PET-OMAD-S (machine-learned potential) gives SnGeSeTe (space group R3m) an average volume per atom of 26.3 A^3/atom.

DFT-PBEsol gives the (11-20) PdSe surface (space group P6_3/mmc) (film thickness 7.6 Å) a density of electronic states g(E) within roughly 0.4 eV on either side of the Fermi level of 0.565 states/eV per atom.

PET-MAD-S 1.6+D3(BJ) (machine-learned potential) gives a sheet of BiSbTe3 (space group R3m) (3 layers) a cleavage energy of 0.35 J/m2.

DFT-PBEsol gives the (110) 3C-SiC surface (space group F-43m) (H-terminated 9.2 Å slab) a computed smallest valence-to-conduction band gap at the same k-point of 1.909 eV. In experiments on bulk SiC (cubic, F-43m), the smallest direct gap is 6.0 eV (300 K).